With DFT-r2SCAN, we obtain for vanadium replacing Co in Co2B (dicobalt boride) [I4/mcm, tetragonal] (6.25% V) a lattice constant a of 4.971 Å, a lattice constant c of 4.218 Å, a mean distance from the doped site to its 15 nearest neighbours of 2.473 Å and a change in volume per atom of 1.028 %. With r2SCAN+D3(BJ), we obtain for neutral antisite P on the N sublattice (site 2 of 2) in In3NPSb [Cm, monoclinic] (36-atom cell, from the pure elements) a formation energy of -1.21 eV. Calculations on MgCd2O3 [Cmc21] with DFT-PBEsol yield a calculated band gap of 0.79 eV. Calculations on Cu3Ag2Co3 [Cm, monoclinic] with HSE12 yield a density of states within about 0.4 eV of the Fermi level of 0.254 states/eV per atom. With DFT-PBEsol, we obtain for the (101) facet of TaCaGe [P4/nmm, tetragonal] (10.8 Å film) a density of states within about 0.2 eV of the Fermi level of 0.670 states/eV per atom. Calculations on neutral antisite Cu on the Ag sublattice in Cu6AgIr [P4/mmm, tetragonal] (32-atom cell) with r2SCAN+SOC yield a density of states within about 0.4 eV of the Fermi level of 0.566 states/eV per atom. Calculations on Sc6S5 [C2/m, monoclinic] with DFT-r2SCAN yield a density of states within about 0.4 eV of the Fermi level of 0.503 states/eV per atom, a shear modulus (Hill average) of 52.64 GPa, a Young's modulus (Hill average) of 133.4 GPa, a Poisson's ratio (Hill average) of 0.267, a longitudinal speed of sound in a polycrystal of 6.904 km/s and a transverse speed of sound in a polycrystal of 3.890 km/s. With DFT-PBEsol, we obtain for Au2Cd2TiZr3 [P2_1/m, monoclinic] a density of states within about 0.4 eV of the Fermi level of 0.693 states/eV per atom and an energy of mixing from Ti2CdAu and Zr2CdAu in the P21/m structure of 5.680 meV/atom. Calculations on Pt4TiSe10 [P-3m1, trigonal] with r2SCAN+D3(BJ) yield a density of states within about 0.4 eV of the Fermi level of 0.222 states/eV per atom. With DFT-r2SCAN, we obtain for the (100) facet of GaZn2Co2 [P4/mbm, tetragonal] (5.9 Å film) (remark: doubtful: this method may have relaxed the cell to another structure than the given one) a surface energy of 1.52 J/m². With r2SCAN+SOC, we obtain for GaIn2Ag9 [P4/mmm, tetragonal] a density of states within about 0.4 eV of the Fermi level of 0.312 states/eV per atom. Calculations on Hg replacing Al (site 2 of 2) in Al4Ga3N7 [C2/m, monoclinic] (1 in 16) with PET-OMat-S (machine-learned potential) yield a substitution energy of 7.71 eV. Calculations on S replacing Se (site 2 of 3) in Zn5HgSe3Te3 [P3m1, trigonal] (1 in 12) with DFT-HSE06 yield a calculated widest gap near the Fermi level of 1.152 eV and a calculated gap between filled and empty levels of 1.152 eV. With DFT-r2SCAN, we obtain for neutral antisite C on the N sublattice (site 2 of 4) in Zr2Hf3CN4 [R3m, rhombohedral] (30-atom cell) a density of states within about 0.4 eV of the Fermi level of 0.247 states/eV per atom. Calculations on the (010) facet of Sc6Sb5Te [C2/m, monoclinic] (6.2 Å film) with DFT-r2SCAN yield a mean distance to the nearest neighbour of 2.878 Å, a distance between the film's outermost nuclei of 4.440 Å and a shortest distance between two atoms of 2.806 Å. Calculations on Cu5Pt7 [C2, monoclinic] with HSE03 yield a density of states within about 0.4 eV of the Fermi level of 0.637 states/eV per atom. Calculations on the (10-10) surface of Ca3Sn [P63/m] (12.4 Å film) with DFT-r2SCAN yield a surface energy of 0.69 J/m². With DFT-r2SCAN, we obtain for the (110) facet of MnCrVTi [P4mm, tetragonal] (4.1 Å film) (remark: doubtful: the cells may be in different spin or electronic states, so their differences needn't come from the stated change) a surface energy of 2.82 J/m². With PET-OMAD-S (machine-learned potential), we obtain for the (11-20) surface of Rb2K2BeAs2 [R-3m] (11.4 Å film) a surface energy of 0.27 J/m². With DFT-PBEsol, we obtain for a neutral vacancy on the Al sublattice (site 1 of 2) in Al2InBP4 [Pm, monoclinic] (32-atom cell, from the pure elements) a formation energy of 3.06 eV. Calculations on neutral antisite Pt on the In sublattice in InPdPtZr [F-43m, cubic] (32-atom cell) with DFT-r2SCAN yield a mean outward shift of the defect site's first shell of neighbours of 0.049 Å and a largest shift of a host atom of 0.263 Å. With DFT-PBEsol, we obtain for the (11-20) surface of NaCd4As3 [R-3m] (11.1 Å film) a surface energy of 0.51 J/m². Calculations on a (001)-oriented film of Pd2Te (about 12 Å thick) with DFT (LDA) yield a work function of 4.77 eV. Calculations on ZnScY2 [P4mm, tetragonal] with PET-OMAD-S (machine-learned potential) yield a bulk modulus of 48 GPa.